Sr₂NiRhGe₂ (space group Ibam) by r²SCAN+rVV10 => magnitude of e²qQ/h at the Ni site 6.76 MHz, highest Ni NQR frequency 3.85 MHz, Rh-site V_zz 2.07 ×10²¹ V/m², EFG asymmetry (Rh) 0.77, Ge-site V_zz 2.72 ×10²¹ V/m², EFG asymmetry (Ge) 0.12
Zr₂Ta₂Ru (space group I4/mmm) by r2SCAN => magnitude of e²qQ/h at the Ta site 1439 MHz, highest Ta NQR frequency 308 MHz, Ru-site V_zz -4.81 ×10²¹ V/m², EFG asymmetry (Ru) 0.00, magnitude of e²qQ/h at the Ru site 53.5 MHz, highest Ru NQR frequency 16.1 MHz
ThTiAsO (space group P4/nmm) by r2SCAN => magnitude of e²qQ/h at the Ti site 6.25 MHz, highest Ti NQR frequency 1.34 MHz, As-site V_zz -2.28 ×10²¹ V/m², EFG asymmetry (As) 0.04, magnitude of e²qQ/h at the As site 17.1 MHz, highest As NQR frequency 8.57 MHz
C8H8BrClO (space group P21/c) by r²SCAN+rVV10 => magnitude of e²qQ/h at the Br site 527 MHz, highest Br NQR frequency 264 MHz, Cl-site V_zz 34.8 ×10²¹ V/m², EFG asymmetry (Cl) 0.09, magnitude of e²qQ/h at the Cl site 68.8 MHz, highest Cl NQR frequency 34.4 MHz
PuMnGe (space group P63/mmc) by r2SCAN => magnitude of e²qQ/h at the Ge site 27.9 MHz, highest Ge NQR frequency 4.65 MHz
La4NiIn (space group C2/c) by r2SCAN => magnitude of e²qQ/h at the In site 139 MHz, highest In NQR frequency 21.8 MHz
Ba₆Ru₂ON₆ (space group R-3) by r2SCAN => magnitude of e²qQ/h at the Ru site 54.7 MHz, highest Ru NQR frequency 16.4 MHz, O-site V_zz 0.07 ×10²¹ V/m², EFG asymmetry (O) 0.00, magnitude of e²qQ/h at the O site 0.041 MHz, highest O NQR frequency 0.012 MHz
Ba₂HfO₄ (space group Pbam) by r2SCAN => magnitude of e²qQ/h at the Hf site 2804 MHz, highest Hf NQR frequency 548 MHz
Sr(SH)₂·2H₂O (space group C2/m) by r²SCAN+rVV10 => magnitude of e²qQ/h at the O site 8.95 MHz, highest O NQR frequency 2.47 MHz, S-site V_zz 18.1 ×10²¹ V/m², EFG asymmetry (S) 0.03, magnitude of e²qQ/h at the S site 30.4 MHz, highest S NQR frequency 15.2 MHz
MgIrCu (space group Imma) by r2SCAN => magnitude of e²qQ/h at the Cu site 34.3 MHz, highest Cu NQR frequency 17.3 MHz
LaRhPdAl₂ (space group P4/nmm) by r2SCAN => magnitude of e²qQ/h at the Pd site 24.0 MHz, highest Pd NQR frequency 7.21 MHz, Rh-site V_zz 8.97 ×10²¹ V/m², EFG asymmetry (Rh) 0.00
La₂Cu₄AlSi₃ (space group P-4m2) by r2SCAN => magnitude of e²qQ/h at the Al site 10.5 MHz, highest Al NQR frequency 3.14 MHz
MoCrNi₂ (space group I4/mmm) by r2SCAN => magnitude of e²qQ/h at the Cr site 0.817 MHz, highest Cr NQR frequency 0.409 MHz, Ni-site V_zz 0.03 ×10²¹ V/m²
SrMgVF6 (space group P-31c) by r²SCAN+U => magnitude of e²qQ/h at the Mg site 1.43 MHz, highest Mg NQR frequency 0.429 MHz, V-site V_zz 0.85 ×10²¹ V/m², EFG asymmetry (V) 0.00, magnitude of e²qQ/h at the V site 1.07 MHz, highest V NQR frequency 0.229 MHz
Zr₃Zn₃O (space group Fd-3m) by r2SCAN => magnitude of e²qQ/h at the O site 0.398 MHz, highest O NQR frequency 0.119 MHz
Sc₈CoZn₂ (space group C2/m) by r2SCAN => magnitude of e²qQ/h at the Zn site 12.7 MHz, highest Zn NQR frequency 3.66 MHz
ScMn2Al10 (space group Cmcm) by r2SCAN => magnitude of e²qQ/h at the Mn site 9.51 MHz, highest Mn NQR frequency 2.54 MHz
Sc₂S₂ICl (space group Pmm2) by r²SCAN+rVV10 => magnitude of e²qQ/h at the Cl site 9.51 MHz, highest Cl NQR frequency 5.33 MHz
VGaSn (space group Pnma) by r2SCAN => magnitude of e²qQ/h at the Ga site 49.4 MHz, highest Ga NQR frequency 26.1 MHz, Sn-site V_zz -23.4 ×10²¹ V/m², EFG asymmetry (Sn) 0.45
Ni₂PtGe (space group Cmcm) by r2SCAN => magnitude of e²qQ/h at the Ge site 8.66 MHz, highest Ge NQR frequency 1.43 MHz
LuCuGa₂ (space group Cmcm) by r2SCAN => magnitude of e²qQ/h at the Cu site 6.68 MHz, highest Cu NQR frequency 3.80 MHz, Ga-site V_zz 4.36 ×10²¹ V/m², EFG asymmetry (Ga) 0.05, magnitude of e²qQ/h at the Ga site 18.0 MHz, highest Ga NQR frequency 9.01 MHz
ScZr₂Cu₄Si₄ (space group Immm) by r2SCAN => magnitude of e²qQ/h at the Zr site 14.8 MHz, highest Zr NQR frequency 4.29 MHz, Cu-site V_zz -1.98 ×10²¹ V/m², EFG asymmetry (Cu) 0.44, magnitude of e²qQ/h at the Cu site 10.5 MHz, highest Cu NQR frequency 5.44 MHz
LaMg₄Ga₂ (space group P4₂/mnm) by r2SCAN => magnitude of e²qQ/h at the Mg site 2.76 MHz, highest Mg NQR frequency 0.785 MHz, Ga-site V_zz 4.64 ×10²¹ V/m², EFG asymmetry (Ga) 0.09, magnitude of e²qQ/h at the Ga site 19.2 MHz, highest Ga NQR frequency 9.61 MHz
Ni₃Zn₂Al₂ (space group R-3m) by r2SCAN => magnitude of e²qQ/h at the Al site 8.79 MHz, highest Al NQR frequency 2.64 MHz
TaCrB₂ (space group Amm2) by r2SCAN => magnitude of e²qQ/h at the Cr site 8.51 MHz, highest Cr NQR frequency 4.42 MHz
Ba₂Pt₆ZnSn (space group C2/m) by r2SCAN => magnitude of e²qQ/h at the Zn site 29.5 MHz, highest Zn NQR frequency 8.78 MHz, Sn-site V_zz -20.5 ×10²¹ V/m², EFG asymmetry (Sn) 0.28
CsHgZnF₆ (space group Imma) by r2SCAN => magnitude of e²qQ/h at the Zn site 3.27 MHz, highest Zn NQR frequency 0.885 MHz
TiCuGa (space group Immm) by r2SCAN => magnitude of e²qQ/h at the Cu site 11.3 MHz, highest Cu NQR frequency 6.49 MHz, Ga-site V_zz 7.53 ×10²¹ V/m², EFG asymmetry (Ga) 0.54, magnitude of e²qQ/h at the Ga site 31.1 MHz, highest Ga NQR frequency 16.3 MHz
K3ZnIn3Br8 (space group R-3m) by r²SCAN+rVV10 => magnitude of e²qQ/h at the Zn site 0.358 MHz, highest Zn NQR frequency 0.107 MHz, In-site V_zz 2.69 ×10²¹ V/m², EFG asymmetry (In) 0.65, magnitude of e²qQ/h at the In site 50.2 MHz, highest In NQR frequency 8.07 MHz
Na₂ScInS₄ (space group P2/m) by r2SCAN => magnitude of e²qQ/h at the In site 47.6 MHz, highest In NQR frequency 7.82 MHz
Cs₂KTlSb₂ (space group Ibam) by r²SCAN+rVV10 => magnitude of e²qQ/h at the Sb site 428 MHz, highest Sb NQR frequency 128 MHz
KLiF₂ (space group P4/nmm) by r2SCAN => magnitude of e²qQ/h at the Li site 0.052 MHz, highest Li NQR frequency 0.026 MHz